{"formula": "monoclinic AlMo3Si2ON8H3", "sg": "Cm, no. 8", "xc": "r2SCAN+D4", "net magnetization [μB/atom]": 0.00}
{"formula": "tetragonal Cu9Mg2GaSn4Te16", "sg": "P-4, no. 81", "xc": "r2SCAN+rVV10", "volumetric mass density [g/cc]": 5.79, "E_coh per atom [eV per atom]": 3.32}
{"formula": "orthorhombic copper germanide", "xc": "DFT-r2SCAN", "volumetric mass density [g/cc]": 8.84, "energy relative to competing phases [meV atom⁻¹]": 15, "E_coh per atom [eV per atom]": 3.88, "total DOS at the Fermi energy [per eV per atom]": 0.26}
{"formula": "monoclinic Sr3Cu3Mn2O4Se3", "sg": "Pm, no. 6", "xc": "DFT-r2SCAN", "ΔHf [eV per atom]": -1.73}
{"formula": "monoclinic ordered In0.5Ga0.25Al0.25P", "sg": "Pc, no. 7", "xc": "r2SCAN+rVV10", "mean atomic volume [A^3/atom]": 22.7}
{"formula": "orthorhombic ordered Ga1.5Al0.5O3", "sg": "Pna21, no. 33", "xc": "r2SCAN+rVV10", "volumetric mass density [g/cc]": 5.64, "energy relative to competing phases [meV atom⁻¹]": 21, "E_coh per atom [eV per atom]": 5.42}
{"formula": "tetragonal MgHf2ZrC2N2", "sg": "I4/mmm, no. 139", "xc": "DFT-r2SCAN", "mean atomic volume [A^3/atom]": 12.0}
{"formula": "hexagonal Ni6RuZn intermetallic", "sg": "P-6m2, no. 187", "case": "(10-10) slab", "xc": "DFT-r2SCAN", "E_surf [J/m2]": 2.16}
{"formula": "Pb2MgSe3", "sg": "Pnma", "xc": "r2SCAN+rVV10", "net magnetization [μB/atom]": 0.00}
{"formula": "high-pressure orthorhombic tungsten dioxide", "xc": "DFT-r2SCAN", "OER overpotential [V]": 1.75, "free energy change from *OH to *O [eV]": 0.28, "ΔG_OH* [eV]": -1.24, "absolute difference between 1.6 eV and the free energy change of the OH-to-O step [eV]": 1.32}
{"formula": "monoclinic ordered In0.875Al0.125As(11-2) slab", "sg": "C2, no. 5", "xc": "r2SCAN+rVV10", "E_surf [J/m2]": 0.73}
{"formula": "orthorhombic sodium barium aluminum oxide (NaBa2AlO4)", "sg": "Cmc21, no. 36", "xc": "DFT-r2SCAN", "volumetric mass density [g/cc]": 4.80, "energy relative to competing phases [meV atom⁻¹]": 47, "E_coh per atom [eV per atom]": 5.26}
{"formula": "orthorhombic hafnium zirconium nitride (Hf2ZrN4)", "sg": "Cmcm, no. 63", "xc": "DFT-r2SCAN", "net magnetization [μB/atom]": 0.00}
{"formula": "orthorhombic scandium selenide (Sc3Se4)", "sg": "Cmmm, no. 65", "case": "(201) slab", "xc": "DFT-r2SCAN", "E_surf [J/m2]": 0.46}
{"formula": "triclinic mercury beryllium telluride (HgBe7Te8)", "sg": "P1, no. 1", "xc": "DFT-r2SCAN", "net magnetization [μB/atom]": 0.00}
{"formula": "ZnSn3O7", "sg": "P2/m", "case": "(001) surface", "xc": "DFT-r2SCAN", "remark": "may be polar", "E_surf [J/m2]": 1.21}
{"formula": "hexagonal Hf5CuSn3 intermetallic", "sg": "P63/mcm, no. 193", "case": "(11-22) slab", "xc": "DFT-r2SCAN", "WF [eV]": 3.97}
{"formula": "tetragonal Ca4As2O", "sg": "I-42d, no. 122", "xc": "r2SCAN+rVV10", "net magnetization [μB/atom]": 0.00}
{"formula": "tetragonal Ti3Re2AuHg intermetallic", "sg": "P4/mmm, no. 123", "xc": "DFT-r2SCAN", "net magnetization [μB/atom]": 0.00}
{"formula": "InGaS3", "sg": "R3m", "xc": "r2SCAN+rVV10", "volumetric mass density [g/cc]": 4.25, "energy relative to competing phases [meV atom⁻¹]": 21, "E_coh per atom [eV per atom]": 3.76}
{"formula": "trigonal lithium thorium bismuth telluride (Li17Th2Bi5Te5)", "sg": "P3m1, no. 156", "xc": "r2SCAN+rVV10", "net magnetization [μB/atom]": 0.00}
{"formula": "trigonal MnNi2Sn2 intermetallic", "sg": "P-3m1, no. 164", "xc": "DFT-r2SCAN", "bulk elastic modulus [GPa]": 117}
{"formula": "triclinic Cd16Ge15RuN32", "sg": "P1, no. 1", "xc": "r2SCANh", "ΔHf [eV per atom]": -0.06}
{"formula": "trigonal MgAl2Te2S2", "sg": "P-3m1, no. 164", "case": "Be dopant on an Al site", "xc": "the study of a defect (r2SCAN+rVV10, against HSE06's band edges, with one trapped carrier's self-interaction removed)", "defect formation energy at mid-gap under the most favorable growth conditions [eV]": 0.57}